## an O vacancy with added SH near the interface of amorphous Al2O3 on amorphous InGaZnO4, 0.2 Å into the amorphous InGaZnO4 from interface 1
HISS results
remark: one site in one model; shallow levels aren't counted; the passivant doesn't stay bonded at the defect; a more oxidized form may be more stable
stable charge with the Fermi level at the VBM of amorphous InGaZnO4: 5 e

## In on Hf's site near the interface of amorphous HfO2 on amorphous InGaZnO4, 1.5 Å into the amorphous HfO2 from interface 1, at a site bonded to 6 O
TASK results
remark: one site in one model; shallow levels aren't counted; includes a wider rearrangement of the stack
stable charge with the Fermi level at the VBM of amorphous InGaZnO4: 1 e
stable charge with the Fermi level at the CBM of amorphous InGaZnO4: -1 e

## Zn_Si substitutional defect near the amorphous SiO2–amorphous InGaZnO4 interface, model 2, 4-coordinated site (all O) in amorphous SiO2, 5.7 Å away from interface 2
r2SCAN meta-GGA results
remark: one site in one model; shallow levels aren't counted
stable charge with the Fermi level at the VBM of amorphous InGaZnO4: 0.00 e
stable charge with the Fermi level at the CBM of amorphous InGaZnO4: -2 e